pristine bixbyite Sc2O3(111) surface, ligand transfer O* + SF4 → O-SF3* + F*, which hands F to a top Sc atom (originally bonded to 5 O), periodic surface cell, 1.67 nm² in area | RPBE//r²SCAN+rVV10 (remark: not checked against measurements; a barrierless path may exist; the ligand ends on another atom) | activation barrier (from the adsorbed state): 0.03 eV | transition-state energy (relative to the separated reactants): 0.05 eV | reverse barrier: 1.01 eV
InF3 surface with (01-12) orientation, ligand transfer F* + HCOOH → HCOO* + HF, which hands HCOO to a top In atom (originally bonded to 6 F), periodic surface cell, 1.17 nm² in area | rev-vdW-DF2//r²SCAN+rVV10 (remark: r2SCAN+rVV10 missed its lab check on barriers; a lower path may exist; the barrier may be largely the molecule's release from another site) | activation barrier (from the adsorbed state): 0.99 eV | transition-state energy (relative to the separated reactants): -0.08 eV | reverse barrier (from the adsorbed products): 0.21 eV
bare Si0.5Ge0.5(100) with buckled dimers (p(2×2)), etch step (*Ge)2(*SiF)GeF → (*Ge)2GeF2 + *Si (F moving from its neighbour; once the site has reacted with 1 F2), simulation box with 1.22 nm² in-plane area | RPBE//r²SCAN+rVV10 (remark: r2SCAN+rVV10 missed its lab check on barriers; one random arrangement of the alloy) | activation barrier: 2.33 eV | reverse barrier: 0.06 eV
AlN(10-10), with one NH2 on each top Al and one H on each top N, reaction N-H* + N-Ga(NH2)2* → (N)2Ga(NH2)* + NH3 (condensation; following N-H* + GaMe3 → N-GaMe2* + CH4 and then N-GaMe2* + NH3 → N-GaMe(NH2)* + CH4 and then N-GaMe(NH2)* + NH3 → N-Ga(NH2)2* + CH4; the grafted Ga is bonded to one N and one NH2 of the surface), 0.93 nm² cell | ωB97M-V//r²SCAN+rVV10 (remark: not checked against measurements) | activation barrier: 1.00 eV | reverse barrier (from the adsorbed products): 0.51 eV | overall barrier (largest rise from any state to a later one, desorption included): 1.96 eV
clean InAs(110), reaction Bi (adatom) + As (top layer) → Bi (top layer) + As (adatom) (an adatom's exchange into the top layer), 1.57 nm² cell | r²SCAN+rVV10 (remark: not checked against measurements) | activation barrier: 0.86 eV | reverse barrier (from an intermediate): 0.51 eV
otherwise clean InN(11-20), reaction NH3(g) + Cl* → NH2* + HCl(g) (exchange with a surface group; the molecule's H atom bonds to the surface group's Cl atom, and the rest of the molecule stays on the surface) at a surface In atom, a neighbouring N bears H, 1.40 nm² cell | HSE06-D3(BJ)//r²SCAN+rVV10 (remark: not checked against measurements; no saddle was found; the reference surface relaxed to a lower form; the surface rearranged as it relaxed) | activation barrier (from the adsorbed state): 3.18 eV
α-cristobalite SiO2(101) with 4.9 single silanols per nm², reaction O-Ta(NtBu)(NMe2)2* + NH3 → O-Ta(NtBu)(NH2)(NMe2)* + HNMe2 (co-reactant's ligand exchange; following O-H* + Ta(NtBu)(NMe2)3 → O-Ta(NtBu)(NMe2)2* + HNMe2; the grafted Ta is bonded to one O of the surface), 1.63 nm² cell | r²SCAN+rVV10 (remark: this method missed its lab check on barriers; a lower path may exist) | activation barrier (from the adsorbed state): 0.92 eV | transition-state energy (relative to the separated reactants): 0.17 eV | reverse barrier (from the adsorbed products): 0.68 eV | overall barrier (largest rise from any state to a later one, desorption included): 0.95 eV
Al(111) clean surface, reaction GaMe3 → GaMe2* + Me* (dissociative adsorption), slab model with a 1.10 nm² lateral cell | r²SCAN+rVV10 (remark: this method missed its lab check on barriers) | activation barrier (from the adsorbed state): 0.07 eV | transition-state energy (relative to the separated reactants): -0.51 eV | reverse barrier: 0.13 eV | overall barrier (largest rise from any state to a later one): 0.07 eV
Ge(111) covered by 1 ML H (one per top Ge atom), etch step (*Ge)3Ge(NH2) + HCl(g) → (*Ge)2GeCl(NH2) + *GeH (HCl breaking the Ge-Ge back bond), periodic surface cell, 1.25 nm² in area | rev-vdW-DF2//r²SCAN+rVV10 (remark: r2SCAN+rVV10 missed its lab check on barriers; a higher saddle may lie on the way) | activation barrier (from the adsorbed state): 1.90 eV | transition-state energy (relative to the separated reactants): 1.23 eV | reverse barrier: 0.89 eV
In2O3 with an amorphous structure, reaction In-O + NH3 → In-NH2 + H-O of one molecule with one In-O bond, for the bond with the lowest-energy transition state found | rev-vdW-DF2 on r²SCAN+rVV10 geometries (remark: barely checked against measurements; a learned potential made the glass; probably about 0.2 eV too low, to judge by coupled cluster on molecules; the search is unsure in glasses with a metal) | activation barrier (from the molecule's lowest state beside the bond): 0.37 eV
(100) surface of β-ZrF4, ligand transfer F* + GaCl3 → Cl* + GaFCl2, which hands Cl to a top Zr atom (originally bonded to 6 F), periodic surface cell, 1.54 nm² in area | HSE06-D3(BJ)//r²SCAN+rVV10 (remark: r2SCAN+rVV10 missed its lab check on barriers; a higher saddle may lie on the way) | activation barrier (from the adsorbed state): 0.53 eV | transition-state energy (relative to the separated reactants): -0.69 eV | reverse barrier (from the adsorbed products): 0.12 eV | overall barrier (largest rise from any state to a later one, desorption included): 1.82 eV
Si(110), with one H on each top Si atom, etch step H2O2(g) → H2O (near the surface, with no covalent bond to it) + O (on the site's own Si and its neighbour H), with the surface's Si-H parted (the first reaction of H2O2 near the Si-Si back bond of (*Si)(*SiH)2SiH), 1.25 nm² cell | rev-vdW-DF2//r²SCAN+rVV10 (remark: r2SCAN+rVV10 missed its lab check on barriers; another bond may react more easily) | activation barrier (from the adsorbed state): 0.63 eV | transition-state energy (relative to the separated reactants): 0.43 eV | reverse barrier: 4.67 eV | overall barrier (largest rise from any state to a later one): 0.63 eV
hydroxylated ZnO (wurtzite) (0001), 5.6 bridging OH/nm^2, reaction O-H* + InMe2(dmp) → O-InMe(dmp)* + CH4 (first ligand exchange; dmp = 3-dimethylaminopropyl), slab model with a 1.08 nm² lateral cell | HSE06-D3(BJ)//r²SCAN+rVV10 (remark: r2SCAN+rVV10 missed its lab check on barriers; the polar slab has an unscreened field) | activation barrier (from an intermediate): 1.05 eV | transition-state energy (relative to the separated reactants): -0.88 eV | reverse barrier (from the adsorbed products): 1.09 eV
chlorinated α-Al2O3(0001), with 5.1 terminal Cl and 5.1 bridging OH per nm², reaction O-H* + SiH2Cl2 → O-SiH2Cl* + HCl (first ligand exchange), 1.37 nm² cell | RPBE//r²SCAN+rVV10 (remark: r2SCAN+rVV10 missed its lab check on barriers) | activation barrier (from the adsorbed state): 2.80 eV | transition-state energy (relative to the separated reactants): 3.26 eV | reverse barrier (largest rise from a minimum to a saddle): 0.45 eV | overall barrier (largest rise from any state to a later one, desorption included): 3.26 eV
clean β2(2×4) reconstruction of InAs(001), reaction H2S(g) → SH* + H* (dissociative adsorption) at the two atoms of one dimer (bare As and bare As), top dimer, 2.96 nm² surface cell | RPBE//r²SCAN+rVV10 (remark: r2SCAN+rVV10 missed its lab check on barriers; the saddle may be that of another motion) | activation barrier (from an intermediate): 1.26 eV | transition-state energy (relative to the separated reactants): 0.96 eV | reverse barrier (from an intermediate): 0.79 eV
H-covered, 2×2-reconstructed InP(001) surface, reaction GaCl3(g) + H* → GaCl2* + HCl(g) (exchange with a surface group; the molecule's Cl atom bonds to the surface group's H atom, and the rest of the molecule stays on the surface) at a surface P atom, one H atom per surface dimer, 1.39 nm² supercell | ωB97M-V//r²SCAN+rVV10 (remark: not checked against measurements; the saddle may be that of another motion) | activation barrier (from the adsorbed state): 2.05 eV | transition-state energy (relative to the separated reactants): 0.11 eV | reverse barrier (from the adsorbed products): 0.13 eV | overall barrier (largest rise from any state to a later one, desorption included): 2.26 eV
hydrogenated amorphous silicon carbonitride (SiCN:H) with 21% H (modelled as Si46N32C26H28), reaction Si-H + HCl → Si-Cl + H2 of one molecule with one Si-H bond, at the bond with the lowest transition state found | r²SCAN on r²SCAN+rVV10 geometries (remark: barely checked against measurements; the glass is a bond-switching model; this glass's gap and easiest reactions may be those of defects; probably about 0.2 eV too low, to judge by coupled cluster on molecules) | activation barrier (from the molecule's lowest state beside the bond): 1.03 eV
W(110) clean surface, reaction SiH3(NiPr2) → SiH3* + NiPr2* (dissociative adsorption), slab model with a 1.13 nm² lateral cell | RPBE//r²SCAN+rVV10 (remark: r2SCAN+rVV10 missed its lab check on barriers) | activation barrier (from the adsorbed state): 1.32 eV | transition-state energy (relative to the separated reactants): -0.71 eV | reverse barrier: 0.29 eV
β-Si3N4(0001) with 6.0 OH and 6.0 NH per nm², etch step (*N)2(*NH)Si(OH) + HF(g) + HF(g) → (*N)(*NH)SiF(OH) + *NH + HF(g) (HF breaking the Si-N back bond (to *N), with a second HF as the proton's relay), 1.50 nm² cell | rev-vdW-DF2//r²SCAN+rVV10 (remark: r2SCAN+rVV10 missed its lab check on barriers; a higher saddle may lie on the way; the saddle may be that of another motion; the surface is metastable, as it has a lower form) | activation barrier (from the adsorbed state): 1.19 eV | transition-state energy (relative to the separated reactants): 0.08 eV | reverse barrier (from the adsorbed products): 0.55 eV
zinc-blende ZnS(110) surface at a H2S coverage of one per top Zn, with one third of the H2S present as SH + H, reaction S-H* + TiCl4 → S-TiCl3* + HCl (first ligand exchange), slab model with a 1.22 nm² lateral cell | rev-vdW-DF2//r²SCAN+rVV10 (remark: r2SCAN+rVV10 missed its lab check on barriers; the reference surface relaxed to a lower form) | activation barrier (from the adsorbed state): 0.73 eV | transition-state energy (relative to the separated reactants): 0.19 eV | reverse barrier (from the adsorbed products): 0.34 eV | overall barrier (largest rise from any state to a later one, desorption included): 0.73 eV
amorphous-state AlOF, ligand transfer F* + Si(CH3)3(NMe2) → NMe2* + SiF(CH3)3, which hands NMe2 to a top Al atom (originally bonded to 4 F and 2 O), periodic surface cell, 1.39 nm² in area | rev-vdW-DF2//r²SCAN+rVV10 (remark: r2SCAN+rVV10 missed its lab check on barriers; a lower path may exist; one site of one small amorphous model; the starting site has a lower form) | activation barrier (from the adsorbed state): 1.67 eV | transition-state energy (relative to the separated reactants): 1.08 eV | reverse barrier (from the adsorbed products): 2.42 eV | overall barrier (largest rise from any state to a later one, desorption included): 1.67 eV
clean anatase TiO2(101) surface, reaction ZnEt* → Zn* + Et* (further dissociation; following ZnEt2 → ZnEt* + Et*; the grafted Zn is bonded to two O of the surface), slab model with a 1.16 nm² lateral cell | r²SCAN+rVV10 (remark: not checked against measurements; a lower path may exist) | activation barrier: 1.38 eV | reverse barrier: 0.01 eV
H-terminated Ge(110), reaction H* + H* → H2(g) (recombinative desorption) at two top atoms that face each other across a trough (Ge-H and Sn-H), slab model with a 1.36 nm² lateral cell | HSE06-D3(BJ)//r²SCAN+rVV10 (remark: r2SCAN+rVV10 missed its lab check on barriers) | activation barrier: 1.39 eV | reverse barrier (from the adsorbed products): 0.04 eV | overall barrier (largest rise from any state to a later one, desorption included): 1.44 eV
SnO2 with an amorphous structure, reaction Sn-O + H2 → Sn-H + H-O of one molecule with one Sn-O bond, for the bond with the lowest-energy transition state found | rev-vdW-DF2 on r²SCAN+rVV10 geometries (remark: barely checked against measurements; a learned potential made the glass; probably about 0.2 eV too low, to judge by coupled cluster on molecules; the search is unsure in glasses with a metal; reducing the cations instead may be far more favourable; the attacked bond doesn't fully break; the H passes by way of another atom) | activation barrier (from the molecule's lowest state beside the bond): 0.14 eV